DFT results

We ran r²SCAN on Sc8C3O4N (R-3m, no. 166) and found that its mean Sc Bader volume is 9.1 Å^3, its mean C Bader volume is 15.8 Å^3, its mean O Bader volume is 13.3 Å^3 and its mean N Bader volume is 14.3 Å^3.

We ran r²SCAN+rVV10 on C14H17ClN2 (P-1, no. 2) and found that its elastic constant C44 is 4.0 GPa, its elastic constant C55 is 7.6 GPa, its elastic constant C66 is 8.6 GPa, its elastic constant C14 is -0.5 GPa, its elastic constant C15 is -2.0 GPa and its elastic constant C16 is -0.3 GPa.